{"compound": "YSe5", "space_group": "Cmcm", "method": "r2SCAN+D4", "atomic volume [A^3/atom]": 27.8}
{"compound": "Sr₃As₄O₁₂", "space_group": "Im3̄m, no. 229", "method": "r2SCAN meta-GGA", "atomic volume [A^3/atom]": 11.7}
{"compound": "Cd4TeSeS2", "space_group": "I-42m", "method": "r2SCAN+rVV10", "atomic volume [A^3/atom]": 28.1}
{"compound": "Zn₄O₃Te", "space_group": "I4̄2m, no. 121", "method": "r2SCAN meta-GGA", "atomic volume [A^3/atom]": 14.9}
{"compound": "YBiO₃ (yttrium bismuth oxide)", "space_group": "R3c, no. 161", "method": "r2SCANh", "atomic volume [A^3/atom]": 16.0}
{"compound": "Pd-Ag-Tl compound PdAgTl", "space_group": "P6₃/mmc, no. 194", "method": "r2SCAN+rVV10", "atomic volume [A^3/atom]": 18.2}
{"compound": "half-Heusler ScNiBi", "method": "r2SCAN+rVV10", "atomic volume [A^3/atom]": 19.7}
{"compound": "Ti₂NiSi₂ (titanium nickel silicide)", "space_group": "Immm, no. 71", "method": "r2SCAN meta-GGA", "atomic volume [A^3/atom]": 13.8}